Simulation summary

With DFT-LDA, we obtain for the (100) surface of YNi2Al2 (I4/mmm) (7.9 Å film) a work function of 4.13 eV.
With DFT (PBEsol), we obtain for a monoclinic FeSbTe(001) slab (P2₁/c, #14) (11.7 Å film) a work function of 4.64 eV.
Calculations on a tetragonal YAu₂Ga₂(100) slab (I4/mmm, #139) (4.0 Å film) with DFT (PBEsol) yield a work function of 4.48 eV.
With r2SCAN meta-GGA, we obtain for a tetragonal CaLa₂Zn(110) slab (P4mm, #99) (5.2 Å film) a work function of 2.78 eV.
With r²SCAN+rVV10, we obtain for a tetragonal IrCo₂Al(110) slab (P4/mmm, #123) (5.5 Å film) a work function of 4.62 eV.
With r2SCAN meta-GGA, we obtain for the (100) surface of HfNb2TiO8 (Imm2) (10.1 Å film) (remark: doubtful: a label or description may not fit the structure that was computed) a work function of 3.89 eV.
Calculations on an orthorhombic HfPdAu₂(001) slab (Pmmn, #59) (5.0 Å film) with HSE06 hybrid DFT (remark: doubtful) yield a work function of 4.57 eV.
With HSEsol, we obtain for an orthorhombic ScPd(001) slab (Cmcm, #63) (8.9 Å film) a work function of 3.87 eV.
Calculations on the (10-10) surface of La6RhSn2 (P-62m) (14.7 Å film) with DFT (PBEsol) yield a work function of 2.66 eV.
Calculations on a (100) film of RuZn₃ (about 7 Å thick, with Ag for the outermost Zn) with HSE06 hybrid DFT (remark: doubtful) yield a work function of 4.35 eV.
Calculations on a hexagonal ScAuIn(11-20) slab (P6₃/mmc, #194) (9.5 Å film) with HISS yield a work function of 4.26 eV.
Calculations on an orthorhombic NiIn₂(010) slab (Fddd, #70) (11.7 Å film) with DFT (PBEsol) yield a work function of 4.11 eV.
Calculations on a neutral In vacancy in a sheet of InSe2 (24-atom cell) with HSE06 hybrid DFT (remark: doubtful) yield a work function of 5.62 eV.
With r²SCAN+D3(BJ), we obtain for the (100) surface of Sc4CS3 (I4/mmm) (5.0 Å film) a work function of 2.93 eV.
Calculations on an orthorhombic Ru₅Pt₂(010) slab (Immm, #71) (7.6 Å film) with vdW-DF yield a work function of 4.82 eV.
With rev-vdW-DF2, we obtain for a sheet of rhombohedral Ge₂Te₃ (R-3m, #166) (1 layer) a work function of 5.11 eV.
Calculations on a (10-10) film of MgY3N (about 8 Å thick ({211} on the underlying cubic axes), with La for the outermost Y) with r2SCAN meta-GGA yield a work function of 2.54 eV.
Calculations on a cubic Ba₂LaRhO₆(110) slab (Fm-3m, #225) (12.0 Å film) with HSE06 hybrid DFT yield a work function of 3.82 eV.
Calculations on the neutral point defect V_{B} in a sheet of BSe (36-atom cell) with HSEsol (remark: doubtful) yield a work function of 5.51 eV.
Calculations on the (10-10) surface of IrNi (R-3m) (6.1 Å film) with vdW-DF yield a work function of 4.63 eV.
With HSE06 hybrid DFT, we obtain for a monoclinic TaPt₂Se₃Te₃(010) slab (Cm, #8) (5.8 Å film) a work function of 5.14 eV.
Calculations on the (0001) surface of NbW2 (P-3m1) (11.0 Å film) with DFT (PBEsol) yield a work function of 3.54 eV.
With DFT (PBEsol), we obtain for the (001) surface of Pd6AgZn2 (Fmmm) (12.0 Å film) a work function of 5.04 eV.
With DFT (PBEsol), we obtain for an orthorhombic ScInMnSe₃(110) slab (Cmcm, #63) (11.1 Å film) (remark: not the ground state) a work function of 4.65 eV.
With r2SCAN meta-GGA, we obtain for a tetragonal YIrSi₃(100) slab (I4mm, #107) (6.2 Å film) a work function of 4.22 eV.
Calculations on the (010) surface of HfW3C4 (C2/m) (6.2 Å film) with HSE06 hybrid DFT yield a work function of 4.09 eV.
With DFT (PBEsol), we obtain for a tetragonal Sc₅PdNi₄(110) slab (P4/mmm, #123) (6.7 Å film) a work function of 3.69 eV.
With r²SCAN+SOC, we obtain for a monoclinic W₄Mo₃(001) slab (C2/m, #12) (15.6 Å film) a work function of 4.06 eV.
Calculations on an orthorhombic Co₂Pt₆Ni(010) slab (Fmmm, #69) (16.8 Å film) with DFT (PBEsol) yield a work function of 5.54 eV.
Calculations on a monoclinic TiAg₂Cu₃Al₄(010) slab (Cm, #8) (4.1 Å film) with optPBE-vdW yield a work function of 4.49 eV.
Calculations on the (110) surface of IrRhAl2 (Fm-3m) (4.2 Å film) with DFT (PBEsol) (remark: doubtful) yield a work function of 5.01 eV.
With r2SCAN meta-GGA, we obtain for a tetragonal CaLaZn(110) slab (I4mm, #107) (10.2 Å film) a work function of 2.87 eV.